DFT results

CO2* on Al/Ru-terminated RuAl(110) by detailed balance with unit sticking on optB88-vdW//rev-vdW-DF2 (remark: the same calculation in rev-vdW-DF2 missed its lab check on binding energies) → log10 of the desorption rate constant in s⁻¹ at 200 °C 9.0, log10 of the desorption rate constant in s⁻¹ at 300 °C 10.1, log10 of the desorption rate constant in s⁻¹ at 400 °C 10.9
AlH2(N(CH3)2) adsorbed on Al-terminated Ni2Al3(10-11) by detailed balance with unit sticking on rev-vdW-DF2 (remark: this method missed its lab check on binding energies) → log10 of the desorption rate constant in s⁻¹ at 200 °C -9.5, log10 of the desorption rate constant in s⁻¹ at 300 °C -4.7, log10 of the desorption rate constant in s⁻¹ at 400 °C -1.4
adsorbed AlF(CH3CH(CH2)CH3)2 on the aluminum-terminated (100) surface of NiAl by detailed balance with unit sticking on rev-vdW-DF2 (remark: this method missed its lab check on binding energies; some starts fell apart, so it may be short-lived) → log10 of the desorption rate constant in s⁻¹ at 200 °C -6.9, log10 of the desorption rate constant in s⁻¹ at 300 °C -2.4, log10 of the desorption rate constant in s⁻¹ at 400 °C 0.7
adsorbed AlH2(CH3O) on the Al-terminated ZrAl3(110) slab in the D0₂₃ structure by detailed balance with unit sticking on rev-vdW-DF2 (remark: this method missed its lab check on binding energies) → log10 of the desorption rate constant in s⁻¹ at 200 °C -8.3, log10 of the desorption rate constant in s⁻¹ at 300 °C -3.8, log10 of the desorption rate constant in s⁻¹ at 400 °C -0.7